{"compound": "SrLu2GeO6", "space_group": "P21", "method": "HSE06", "theoretical band gap [eV]": 6.14}
{"compound": "NaSr2GdTe4", "space_group": "I4/mmm", "method": "HSE06", "theoretical band gap [eV]": 2.12}
{"compound": "Pa2C2Te", "space_group": "P-3m1", "method": "r2SCAN", "theoretical band gap [eV]": 0.24}
{"compound": "Ca2PH", "space_group": "R-3m", "method": "DD-r2SCANH", "theoretical band gap [eV]": 2.29}
{"compound": "BaCaPt", "space_group": "Pnma", "method": "HSE06", "theoretical band gap [eV]": 0.00}
{"compound": "KNa5O3", "space_group": "R-3m", "method": "HSE06", "theoretical band gap [eV]": 2.61}
{"compound": "SrNi2F6", "space_group": "R32", "method": "r2SCAN", "theoretical band gap [eV]": 3.31}
{"compound": "beta-SnWO4", "method": "r2SCANh", "theoretical band gap [eV]": 4.68, "expt.": "band gap 2.7 eV (β, approximate)"}